compound; space group; method; hole mass (harmonic mean over directions) [m_e]
BiInGa2O6; P-3m1; WC; 2.051